DFT results

Within LAK on r2SCAN geometries, an In atom (bonded to 6 O at 2.11 to 2.41 Å) in amorphous mixed oxide of indium, gallium and zinc in the atomic proportions 1:3:2 (melt-quench model no. 5, without defects) (remark: such values missed their lab check, which had only other elements; a learned potential made the glass) is found to have a ¹¹⁵In C_Q of 212 MHz.

An In atom (bonded to 6 O; 2.63 Å from the defect) at interstitial H (charge -1; as a hydroxyl; nearest metals Zn at 2.3 Å, Zn at 2.5 Å, In at 2.6 Å, In at 2.6 Å and Ga at 3.0 Å) in amorphous InGaZnO4 (cooled at 3 K/ps) was studied in DFT (r2SCAN) (remark: such values missed their lab check, which had only other elements; a learned potential made the glass; it may ionize in a larger cell; metals trap two of the electrons, and in HSE06 such forms are almost never as stable as charge +1), where its ¹¹⁵In C_Q equals 206 MHz and its η (EFG) equals 0.51.

An In atom (bonded to 5 O; 2.76 Å from the defect) at interstitial H (charge -1; as H on metal; nearest metals In at 1.8 Å, In at 1.9 Å, In at 2.8 Å, In at 2.9 Å and In at 3.5 Å) in In₂O₃ in the amorphous state was studied in LAK on r2SCAN geometries (remark: such values missed their lab check, which had only other elements; a learned potential made the glass; usually not the lowest form at this charge), where its ¹¹⁵In C_Q equals -279 MHz.

An In atom (bonded to 5 O at 2.10 to 2.29 Å) in amorphous In-Zn-O with In:Zn = 5:1 (melt-quench model no. 2, without defects) was studied in r2SCAN with semicore states (remark: such values missed their lab check, which had only other elements; a learned potential made the glass), where its ¹¹⁵In C_Q equals -169 MHz.

Within r2SCAN with semicore states, an In atom (bonded to 5 O at 2.03 to 2.27 Å) in amorphous mixed oxide of indium, gallium and zinc in the atomic proportions 3:2:1 (melt-quench model no. 2, without defects) (remark: such values missed their lab check, which had only other elements; a learned potential made the glass) is found to have a ¹¹⁵In C_Q of 140 MHz.

Within LAK on r2SCAN geometries, an In atom (bonded to 6 O; 3.47 Å from the defect) at interstitial H (charge +1; as a hydroxyl; nearest metals Ga at 2.5 Å, Ga at 2.6 Å, Ga at 2.6 Å, In at 2.8 Å and In at 2.9 Å) in amorphous In-Ga-O with In:Ga = 2:1 (remark: such values missed their lab check, which had only other elements; a learned potential made the glass) is found to have a ¹¹⁵In C_Q of 228 MHz.

Within LAK on r2SCAN geometries, an In atom (with a share of the trapped electrons; neighbours O at 2.04, 2.15, 2.28 and 2.29 Å; nearest metal In at 2.78 Å; 2.05 Å from the defect) at an O vacancy holding one H (charge -1; as H on metal; the missing O was bonded to 3 In and 1 Zn; nearest metals In at 2.0 Å, In at 2.1 Å, Zn at 2.3 Å, In at 2.5 Å and Zn at 3.3 Å) in amorphous In-Ga-Zn oxide (In:Ga:Zn = 2:1:1) (remark: such values missed their lab check, which had only other elements; a learned potential made the glass; it may ionize in a larger cell; metals trap two of the electrons, and in HSE06 such forms are almost never as stable as charge +1; includes a lasting rearrangement of the glass; the sign means little, as η is near 1) is found to have a ¹¹⁵In C_Q of -304 MHz and a η (EFG) of 0.97.

Within HSE06 on r2SCAN geometries, an In atom (neighbours O at 2.06, 2.09, 2.17 and 2.20 Å; H at 1.94 and 1.97 Å; nearest metal Zn at 3.02 Å; 1.92 Å from the defect) at an O vacancy holding two H (charge 0; as two H on metals; the missing O was bonded to 4 In; nearest metals In at 1.9 Å, In at 2.2 Å, In at 2.4 Å, In at 2.4 Å and Ga at 3.4 Å) in amorphous mixed oxide of indium, gallium and zinc in the atomic proportions 3:1:2 (remark: such values missed their lab check, which had only other elements; a learned potential made the glass) is found to have a ¹¹⁵In C_Q of 111 MHz and a η (EFG) of 0.72.

Within LAK on r2SCAN geometries, an In atom (bonded to 5 O and 1 H; to 6 O without the defect; 2.20 Å from the defect) at interstitial H (charge -1; as H on metal; nearest metals Zn at 1.7 Å, Zn at 1.8 Å, In at 2.2 Å, Zn at 3.3 Å and Zn at 3.3 Å) in amorphous In-Zn-O with In:Zn = 1:1 (remark: such values missed their lab check, which had only other elements; a learned potential made the glass; usually not the lowest form at this charge; includes a lasting rearrangement of the glass) is found to have a ¹¹⁵In C_Q of 61 MHz.

Within DFT (r2SCAN), an In atom (bonded to 5 O; to 6 O without the defect; 2.42 Å from the defect) at an O vacancy (charge +2; the missing O was bonded to 2 In and 2 Zn; nearest metals Zn at 2.4 Å, In at 2.4 Å, In at 2.4 Å, Zn at 2.9 Å and Zn at 3.4 Å) in amorphous In-Ga-Zn oxide (In:Ga:Zn = 1:1:4) (remark: such values missed their lab check, which had only other elements; a learned potential made the glass) is found to have a ¹¹⁵In C_Q of 342 MHz and a η (EFG) of 0.29.

Within HSE06 on r2SCAN geometries, an In atom (bonded to 6 O at 2.10 to 2.33 Å) in amorphous mixed oxide of indium, gallium and zinc in the atomic proportions 4:1:1 (melt-quench model no. 1, without defects) (remark: such values missed their lab check, which had only other elements; a learned potential made the glass; the sign means little, as η is near 1) is found to have a ¹¹⁵In C_Q of 170 MHz.

An In atom (bonded to 6 O; 3.38 Å from the defect) at an O vacancy holding two H (charge 0; as two H on metals; the missing O was bonded to 2 In and 2 Zn; nearest metals In at 2.1 Å, Zn at 2.2 Å, Zn at 2.3 Å, In at 2.3 Å and Zn at 3.3 Å) in amorphous In-Zn-O with In:Zn = 2:1 was studied in LAK on r2SCAN geometries (remark: such values missed their lab check, which had only other elements; a learned potential made the glass), where its ¹¹⁵In C_Q equals -278 MHz.